Ca2MnO4 (I4/mmm): theory against experiment

Density
- calculated, DFT-r2SCAN: 4.12 g/cm³
- calculated, r²SCAN+U+rVV10: 4.14 g/cm³
- calculated, r²SCAN+U: 4.11 g/cm³
- expt.: 4.067 g/cm³ (K2NiF4 type, powder, 298 K, from measured lattice constants, X-ray density)